First-principles data

PBE+U run on LiCoMnO4 [Imma, no. 74] finished: heat of formation = -1.78 eV atom⁻¹
r²SCAN run on Cu3HgS3 [Pm, no. 6] finished: heat of formation = -0.22 eV atom⁻¹
r²SCAN run on CsAuCl2 [I4/mcm, no. 140] finished: heat of formation = -1.34 eV atom⁻¹
r²SCAN run on HoCu2Au4 [I4/mmm] finished: heat of formation = -0.41 eV atom⁻¹